1. LaF3(0001), ligand transfer F* + HfCl4 → Cl* + HfFCl3, which hands Cl to a top La atom (originally bonded to 9 F), 1.33 nm² cell: RPBE//r²SCAN+rVV10 (remark: r2SCAN+rVV10 missed its lab check on barriers; a higher saddle may lie on the way; a lower path may exist) activation barrier (from the adsorbed state) 0.26 eV, transition-state energy (relative to the separated reactants) 0.31 eV, reverse barrier (from the adsorbed products) 0.65 eV, overall barrier (largest rise from any state to a later one, desorption included) 0.31 eV
2. hydroxylated bixbyite In2O3(111), with 3.4 bridging OH per nm², reaction O-H* + Si2Cl6 → O-Si(SiCl3)Cl2* + HCl (first ligand exchange; SiCl3 = trichlorosilyl), 1.78 nm² cell: r²SCAN+rVV10 (remark: this method missed its lab check on barriers; a more strongly bound state lies off this path; other bonds change too) activation barrier (from the adsorbed state) 0.49 eV